Simulation summary

DFT-HSE06 predicts that the AgAuMn(110) surface (I4mm, no. 107) (4.7 Å thick film) has a work function Φ of 4.25 eV.
rev-vdW-DF2 predicts that a 2D slab of PdSeS (P3m1, no. 156) (5L) (remark: doubtful) has a work function Φ of 5.18 eV.
DFT (LDA) gives the Mg₃Ge₂(100) surface (P4₃2₁2, no. 96) (8.0 Å thick film) a work function Φ of 3.98 eV.
DFT-HSE06 gives the Al₃AgMn₂(101) surface (P4/mmm, no. 123) (10.7 Å thick film) a work function Φ of 4.12 eV.
DFT-HSE06 predicts that the NiBaGe(100) surface (Pnma, no. 62) (11.7 Å thick film) has a work function Φ of 2.62 eV.
DFT-HSE06 predicts that the Mo₄W₃Ta(010) surface (Immm, no. 71) (11.2 Å thick film) has a work function Φ of 4.72 eV.
DFT-r2SCAN predicts that the InPd₂Sb(010) surface (P2₁/c, no. 14) (9.4 Å thick film) has a work function Φ of 4.43 eV.
DFT-PBEsol predicts that the NiMgSi(010) surface (Pnma, no. 62) (9.9 Å thick film) has a work function Φ of 4.41 eV.